With OFR2, we obtain for substitutional Au on the Pt site in MnPt₂Ag intermetallic (P2/m) (1 out of 16) (remark: doubtful: it includes the strain energy of another functional's geometry) a substitution energy of 0.31 eV. Calculations on the (110) surface of Ag₂SiAs₂ (I4̄2d) (slab thickness = 12.0 Å) with DFT-LDA (remark: doubtful: it includes the strain energy of another functional's geometry) yield a surface energy of 0.59 J/m². With HISS, we obtain for the (010) surface of Al₂Ga₃P₄Sb (Cm) (slab thickness = 3.9 Å) a theoretical band gap of 2.75 eV. Calculations on the (001) surface of NP-SnPdLa (slab thickness = 7.9 Å) with r²SCAN+SOC yield a work function of 2.89 eV. Calculations on a (110) film of Pt3Cu (about 10 Å thick ({100} on the underlying cubic axes), with Pd for the outermost Pt) with GGA-PBEsol yield a density of states within about 0.2 eV of the Fermi level of 1.400 states/eV per atom. With r2SCAN meta-GGA, we obtain for TiPt₉Pd₂ intermetallic (P4/mmm) a lattice constant a of 3.920 Å and a lattice constant c of 11.81 Å. With GGA-PBEsol, we obtain for Rb₃AuI₂ (rubidium gold iodide) (I4/mmm) an elastic constant C13 of 2.71 GPa, an elastic constant C33 of 27.09 GPa, an elastic constant C44 of 2.65 GPa, a Poisson's ratio (Hill average) of 0.296, a longitudinal speed of sound in a polycrystal of 2.051 km/s and a transverse speed of sound in a polycrystal of 1.105 km/s. With GGA-PBEsol, we obtain for substitutional Co on the Pt site (6-fold site) in RbPt₂S₃ (rubidium platinum sulfide) (R3̄m) (1 out of 8) a net spin moment of the cell of 1 μB and a largest spin moment on one atom of 0.526 μB. Calculations on a neutral Sc vacancy defect (next to 12 Cu, 3 Pd and 1 Sc) in Sc₃PdCu₈ intermetallic (P3m1) (cell size N_atoms = 36) with N12 yield a density of states within about 0.4 eV of the Fermi level of 0.631 states/eV per atom. Calculations on the (112̄0) surface of Pt₄Cu₃Al₃ intermetallic (P3m1) (slab thickness = 4.2 Å) with r²SCAN+SOC (remark: doubtful: it includes the strain energy of another functional's geometry) yield a surface energy of 1.48 J/m². Calculations on a neutral Ga-on-Ir antisite (site 1 of 2) in Sc5Ir4Ga (P4/mmm) (40-atom cell, from the pure elements) with r2SCAN meta-GGA (remark: doubtful: it includes the strain energy of another functional's geometry) yield a formation energy of 1.07 eV. Calculations on the (112̄0) surface of YIr₂O₆ (yttrium iridium oxide) (P3̄1m) (slab thickness = 5.2 Å) with HSE06 hybrid DFT (remark: not the ground state; doubtful: it includes the strain energy of another functional's geometry) yield a surface energy of 1.28 J/m².